First-principles data

compound & space group & functional & result \\
\hline
Sr$_{3}$GaAlSn$_{2}$ & Imm2 & r2SCAN meta-GGA & elastic tensor component C$_{11}$ 97.3 GPa; elastic tensor component C$_{12}$ 16.1 GPa; elastic tensor component C$_{13}$ 20.9 GPa; elastic tensor component C$_{22}$ 69.0 GPa; elastic tensor component C$_{23}$ 18.2 GPa; elastic tensor component C$_{33}$ 83.9 GPa \\
bartelkeite (PbFeGe$_{3}$O$_{7}$(OH)$_{2}$·H$_{2}$O) & - & r²SCAN+U & elastic tensor component C$_{11}$ 185 GPa; elastic tensor component C$_{12}$ 63.9 GPa; elastic tensor component C$_{13}$ 65.1 GPa; elastic tensor component C$_{22}$ 193 GPa; elastic tensor component C$_{23}$ 77.6 GPa; elastic tensor component C$_{33}$ 141 GPa \\
CaIrIn$_{4}$ & Pmma & r2SCAN meta-GGA & elastic tensor component C$_{11}$ 123 GPa; elastic tensor component C$_{12}$ 49.8 GPa; elastic tensor component C$_{13}$ 46.2 GPa; elastic tensor component C$_{22}$ 113 GPa; elastic tensor component C$_{23}$ 55.7 GPa; elastic tensor component C$_{33}$ 114 GPa \\
Nb$_{3}$Si & I$\bar{4}$ & r2SCAN meta-GGA & elastic tensor component C$_{16}$ 2.9 GPa \\
NbP$_{2}$Se$_{6}$ & P1 & r²SCAN+rVV10 & elastic tensor component C$_{24}$ 0.2 GPa; elastic tensor component C$_{25}$ -2.5 GPa; elastic tensor component C$_{26}$ -0.4 GPa; elastic tensor component C$_{34}$ 0.2 GPa; elastic tensor component C$_{35}$ 0.3 GPa; elastic tensor component C$_{36}$ -0.2 GPa \\
Sc$_{2}$FeGeSi & C2/m & r2SCAN meta-GGA & elastic tensor component C$_{11}$ 195 GPa; elastic tensor component C$_{12}$ 64.0 GPa; elastic tensor component C$_{13}$ 49.4 GPa; elastic tensor component C$_{22}$ 205 GPa; elastic tensor component C$_{23}$ 62.4 GPa; elastic tensor component C$_{33}$ 207 GPa \\
BaLa$_{2}$O$_{4}$ & Fd$\bar{3}$m & r2SCAN meta-GGA & elastic tensor component C$_{11}$ 116 GPa; elastic tensor component C$_{12}$ 81.0 GPa; elastic tensor component C$_{44}$ 37.5 GPa \\
RhIr$_{2}$ & Immm & r2SCAN meta-GGA & elastic tensor component C$_{11}$ 661 GPa; elastic tensor component C$_{12}$ 239 GPa; elastic tensor component C$_{13}$ 152 GPa; elastic tensor component C$_{22}$ 574 GPa; elastic tensor component C$_{23}$ 232 GPa; elastic tensor component C$_{33}$ 655 GPa \\
Sc5S2 & C2/c & r2SCAN meta-GGA & elastic tensor component C$_{46}$ -11.1 GPa \\
Fe$_{4}$Mn$_{8}$Y & Cm & r2SCAN meta-GGA & elastic tensor component C$_{11}$ 157 GPa; elastic tensor component C$_{12}$ 24.0 GPa; elastic tensor component C$_{13}$ 58.5 GPa; elastic tensor component C$_{22}$ 203 GPa; elastic tensor component C$_{23}$ 27.3 GPa; elastic tensor component C$_{33}$ 150 GPa \\
Y3Rh2PtIn3 & P-62m & r2SCAN meta-GGA & elastic tensor component C$_{11}$ 143 GPa; elastic tensor component C$_{12}$ 96.3 GPa; elastic tensor component C$_{13}$ 91.3 GPa; elastic tensor component C$_{33}$ 128 GPa; elastic tensor component C$_{44}$ 48.6 GPa \\
Ti$_{3}$Rh$_{2}$Ir & P4/mmm & r2SCAN meta-GGA & elastic tensor component C$_{11}$ 337 GPa; elastic tensor component C$_{12}$ 122 GPa; elastic tensor component C$_{13}$ 161 GPa; elastic tensor component C$_{33}$ 317 GPa; elastic tensor component C$_{44}$ 62.7 GPa; elastic tensor component C$_{66}$ 58.4 GPa \\
Pt3Sn2Ge2 & C2/m & r2SCAN meta-GGA & elastic tensor component C$_{11}$ 197 GPa; elastic tensor component C$_{12}$ 72.1 GPa; elastic tensor component C$_{13}$ 95.4 GPa; elastic tensor component C$_{22}$ 152 GPa; elastic tensor component C$_{23}$ 110 GPa; elastic tensor component C$_{33}$ 151 GPa \\
CoSeO4·5H2O & P-1 & r²SCAN+U+rVV10 & elastic tensor component C$_{44}$ 14.9 GPa; elastic tensor component C$_{55}$ 19.8 GPa; elastic tensor component C$_{66}$ 20.6 GPa; elastic tensor component C$_{14}$ -0.4 GPa; elastic tensor component C$_{15}$ -1.4 GPa; elastic tensor component C$_{16}$ 1.2 GPa \\
YCoSi3 & I4mm & r2SCAN meta-GGA & elastic tensor component C$_{11}$ 225 GPa; elastic tensor component C$_{12}$ 73.2 GPa; elastic tensor component C$_{13}$ 84.6 GPa; elastic tensor component C$_{33}$ 253 GPa; elastic tensor component C$_{44}$ 81.2 GPa; elastic tensor component C$_{66}$ 73.4 GPa \\
silver(I,III) oxide & P4$_{2}$/mmc & r2SCAN meta-GGA & elastic tensor component C$_{11}$ 139 GPa; elastic tensor component C$_{12}$ 85.2 GPa; elastic tensor component C$_{13}$ 117 GPa; elastic tensor component C$_{33}$ 226 GPa; elastic tensor component C$_{44}$ 3.1 GPa; elastic tensor component C$_{66}$ 0.7 GPa \\
Ti2Nb3Zn2 & C2/m & r2SCAN meta-GGA & elastic tensor component C$_{46}$ 0.4 GPa \\
K$_{2}$SrBr$_{4}$ & Pbam & r²SCAN+rVV10 & elastic tensor component C$_{11}$ 31.6 GPa; elastic tensor component C$_{12}$ 11.5 GPa; elastic tensor component C$_{13}$ 14.5 GPa; elastic tensor component C$_{22}$ 21.4 GPa; elastic tensor component C$_{23}$ 14.5 GPa; elastic tensor component C$_{33}$ 30.1 GPa \\
FeIr$_{3}$Ga$_{2}$ & P4/mmm & r2SCAN meta-GGA & elastic tensor component C$_{11}$ 343 GPa; elastic tensor component C$_{12}$ 207 GPa; elastic tensor component C$_{13}$ 206 GPa; elastic tensor component C$_{33}$ 343 GPa; elastic tensor component C$_{44}$ 107 GPa; elastic tensor component C$_{66}$ 121 GPa \\
YMg$_{14}$Ti & Pm & r2SCAN meta-GGA & elastic tensor component C$_{44}$ 18.6 GPa; elastic tensor component C$_{55}$ 15.4 GPa; elastic tensor component C$_{66}$ 38.8 GPa; elastic tensor component C$_{15}$ 18.2 GPa; elastic tensor component C$_{25}$ -11.1 GPa; elastic tensor component C$_{35}$ -2.2 GPa \\
MgRhZn & Imma & r2SCAN meta-GGA & elastic tensor component C$_{44}$ 75.0 GPa; elastic tensor component C$_{55}$ 66.3 GPa; elastic tensor component C$_{66}$ 43.7 GPa \\
YAg2SbSe4 & P2/m & r2SCAN meta-GGA & elastic tensor component C$_{11}$ 72.6 GPa; elastic tensor component C$_{12}$ 44.4 GPa; elastic tensor component C$_{13}$ 50.7 GPa; elastic tensor component C$_{22}$ 111 GPa; elastic tensor component C$_{23}$ 49.7 GPa; elastic tensor component C$_{33}$ 99.2 GPa \\
Sr2Co2Ge2N & C2/m & r2SCAN meta-GGA & elastic tensor component C$_{46}$ 7.4 GPa \\
gallium vanadate & I$\bar{4}$ & r2SCAN meta-GGA & elastic tensor component C$_{16}$ -2.7 GPa \\